Calculated properties

1. In adatom on bare GaN(10-10): r²SCAN+rVV10 distance to the nearest N atom (at its lowest site) 2.30 Å, height above the clean surface's outermost atom (at its lowest site) 2.03 Å, Bader charge (at its lowest site) 0.46 e, magnitude of its Hirshfeld spin moment (at its lowest site) 0.43 μB
2. one V atom adsorbed on θ-TaN(0001) with NH occupying every site of the next N layer: rev-vdW-DF2 (remark: an idealized termination) distance to the nearest N atom (at the easiest hop's saddle) 1.95 Å, height above the clean surface's outermost atom (at the easiest hop's saddle) 0.40 Å, Bader charge (at the easiest hop's saddle) 0.92 e, magnitude of its Hirshfeld spin moment (at the easiest hop's saddle) 2.88 μB